transition-state theory on r2SCAN+rVV10 gives the reaction Ru(tmm)(CO)3 → RuC7H6O3(CH3)* (in which the surface's Si-C bond parts, with what it took from the surface in brackets; Ru(tmm)(CO)3 = tricarbonyl(trimethylenemethane)ruthenium) on a-SiO₂ surface terminated by 4.1 Si-CH₃ nm⁻² (1.45 nm² surface unit cell, gas-phase pressure of 10 Pa) (remark: this method missed its lab check on sticking probabilities; may include the release of crowding strain; one patch of a glass that a learned potential made; the saddle may be that of another motion; the slab may have a lower form; with estimated vibrations) a log10(r_net / s⁻¹) per site at 150 °C, competing reactions neglected of -34.5, a log10(r_net / s⁻¹) per site at 250 °C, competing reactions neglected of -27.5, a log10(r_net / s⁻¹) per site at 350 °C, competing reactions neglected of -22.8 and a log10(r_net / s⁻¹) per site at 450 °C, competing reactions neglected of -19.3.